Computed values

r2SCAN+rVV10 gives the reaction Ru(tmm)(CO)3 → Ru(tmm)(CO)2* + CO* (Ru(tmm)(CO)3 = tricarbonyl(trimethylenemethane)ruthenium) at a full inhibitor layer of acetone (bound by acetone → C3H5O* + ½ H2; 4.4 per nm²) on bare ruthenium(0001) (supercell area of 1.57 nm²) (remark: not checked against measurements; the inhibitors move aside, over an unknown barrier; the top may be a constrained point on the way into the layer) an apparent activation energy relative to the separated reactants of -0.25 eV and an inhibitor-induced shift in transition-state energy (inhibited minus uninhibited surface, each at its best site) of 3.69 eV.
r2SCAN+rVV10 predicts that the reaction [C6H5N]H* + Al(iBu)3 → [C6H5N]Al(iBu)2* + isobutane (Al(iBu)3 = triisobutylaluminium) at a full inhibitor layer of aniline (bound by aniline → C6H6N* + ½ H2; 5.4 per nm²), less one molecule per cell, on bare copper(111) (supercell area of 1.48 nm²) (remark: not checked against measurements; a lower path may exist; from a constrained structure, not a true saddle) has an apparent activation energy relative to the separated reactants of 2.43 eV and an ETS − EIS, with the adsorbed state as initial state (IS) of 3.09 eV.